Calculated properties

| crystal | symmetry | system | theory | remark | result |
|---|---|---|---|---|---|
| BN | No. 216 | carbon on the boron site next to a vacant boron site | DFT (r2SCAN) | v_B(-3) may not be converged | pair binding energy (positive means attraction) for (C_B–Va_B) (q = -2) formed from C_B (q = +1) + Va_B (q = -3) 2.34 eV |
| θ-Al2O3 | - | nitrogen on the oxygen site next to a vacant aluminum site | DFT (r2SCAN) | N_O–v_Al(-3) may not be converged; N_O–v_Al can rearrange into a lower defect; v_Al(-3) may not be converged | pair binding energy (positive means attraction) for (N_O–Va_Al) (q = -3) formed from N_O (q = 0) + Va_Al (q = -3) -0.07 eV |
| polar orthorhombic HfO2 | No. 29 | aluminum on the hafnium site next to tantalum on the hafnium site | PBE0 | - | pair binding energy (positive means attraction) for (Al_Hf–Ta_Hf) (q = +1) formed from Al_Hf (q = 0) + Ta_Hf (q = +1) 0.26 eV; pair binding energy (positive means attraction) for (Al_Hf–Ta_Hf) (q = 0) formed from Al_Hf (q = -1) + Ta_Hf (q = +1) 0.41 eV; pair binding energy (positive means attraction) for (Al_Hf–Ta_Hf) (q = -1) formed from Al_Hf (q = -1) + Ta_Hf (q = 0) 0.08 eV; pair binding energy (positive means attraction) for (Al_Hf–Ta_Hf) (q = -2) formed from Al_Hf (q = -1) + Ta_Hf (q = -1) -0.09 eV |
| bixbyite In2O3 | - | zinc on the indium site next to a vacant indium site | DFT (r2SCAN) | the host may rearrange around Zn_In–v_In(+2); the host may rearrange around Zn_In(+1); the host may rearrange around v_In(+1) | pair binding energy (positive means attraction) for (Zn_In–Va_In) (q = +2) formed from Zn_In (q = +1) + Va_In (q = +1) 0.70 eV |
| diamond cubic Si | No. 227 | substitutional gold dopant next to a substitutional bismuth dopant | hybrid DFT (HSE06) | - | pair binding energy (positive means attraction) for Fermi level at the valence band maximum 0.06 eV; pair binding energy (positive means attraction) for Fermi level in the middle of the gap 0.57 eV; pair binding energy (positive means attraction) for Fermi level at the conduction band minimum 1.07 eV; pair binding energy (positive means attraction) for neutral pair from neutral constituents 1.10 eV |
| ordered Hf0.5Zr0.5O2 | No. 7 | tantalum on the hafnium site next to a vacant zirconium site, compositionally ordered alloy | DFT (r2SCAN) | the host may rearrange around Ta_Hf–v_Zr(0); Ta_Hf–v_Zr can rearrange into a lower defect; the host may rearrange around v_Zr(-1); v_Zr can rearrange into a lower defect | pair binding energy (positive means attraction) for (Ta_Hf–Va_Zr) (q = 0) formed from Ta_Hf (q = +1) + Va_Zr (q = -1) 0.49 eV |
| monoclinic ZrO2 | - | silicon on the zirconium site next to yttrium on the zirconium site | DFT (r2SCAN) | some electrons of Si_Zr–Y_Zr(-3) may be the host's own; some electrons of Si_Zr(-2) may be the host's own | pair binding energy (positive means attraction) for (Si_Zr–Y_Zr) (q = -3) formed from Si_Zr (q = -2) + Y_Zr (q = -1) -0.13 eV |
| beta-Ga2O3 | - | carbon on the oxygen site next to lithium on the gallium site | hybrid DFT (HSE06) | C_O–Li_Ga(+4) has rearranged away from the named sites; C_O(+5) may not be converged | pair binding energy (positive means attraction) for Fermi level at the host's own trapped hole's level 6.00 eV |
| wurtzite ZnO | No. 186 | magnesium on the zinc site next to magnesium on the zinc site | hybrid DFT (HSE06) | - | pair binding energy (positive means attraction) for Fermi level at the valence band maximum -0.01 eV; pair binding energy (positive means attraction) for Fermi level in the middle of the gap -0.01 eV; pair binding energy (positive means attraction) for Fermi level at the conduction band minimum -0.01 eV; pair binding energy (positive means attraction) for neutral pair from neutral constituents -0.01 eV |
| molybdenite (MoS2) | No. 194 | niobium on the molybdenum site next to a vacant sulfur site | DFT (r2SCAN) | - | pair binding energy (positive means attraction) for (Nb_Mo–Va_S) (q = -1) formed from Nb_Mo (q = -1) + Va_S (q = 0) 0.06 eV; pair binding energy (positive means attraction) for (Nb_Mo–Va_S) (q = -2) formed from Nb_Mo (q = -1) + Va_S (q = -1) -0.44 eV |
| 2H-WS2 | - | nitrogen on the sulfur site next to a vacant sulfur site | hybrid DFT (HSE06) | - | pair binding energy (positive means attraction) for Fermi level at the valence band maximum 0.77 eV; pair binding energy (positive means attraction) for Fermi level in the middle of the gap 0.10 eV; pair binding energy (positive means attraction) for neutral pair from neutral constituents 0.41 eV |
| wurtzite AlN | - | lithium on the aluminum site next to zinc on the aluminum site | PBE0 | - | pair binding energy (positive means attraction) for (Li_Al–Zn_Al) (q = +1) formed from Li_Al (q = +1) + Zn_Al (q = 0) 0.17 eV; pair binding energy (positive means attraction) for (Li_Al–Zn_Al) (q = 0) formed from Li_Al (q = 0) + Zn_Al (q = 0) 0.34 eV; pair binding energy (positive means attraction) for (Li_Al–Zn_Al) (q = -1) formed from Li_Al (q = 0) + Zn_Al (q = -1) 0.32 eV; pair binding energy (positive means attraction) for (Li_Al–Zn_Al) (q = -2) formed from Li_Al (q = -1) + Zn_Al (q = -1) -0.25 eV; pair binding energy (positive means attraction) for (Li_Al–Zn_Al) (q = -3) formed from Li_Al (q = -2) + Zn_Al (q = -1) -1.17 eV |